| Formula | System | Method | Remark | Gibbs free energy of activation ΔG‡ at 25 °C for the greatest climb from the reactants or any previously reached minimum [kJ/mol] | log10 of the reaction rate per bond in 1/s from the Eyring equation at 25 °C with 1 M etchant |
|---|---|---|---|---|---|
| H3PO4 attack on a Ge(OH)2F-OSiH3 cluster representing oxidized SiGe with Ge–O bond rupture in aqueous medium | 3 extra explicit H2O, [etchant] = 1 M, associative pathway | r2SCAN-D4/SMD//B3LYP-D4 | this method missed its lab check | 50.4 | 4.0 |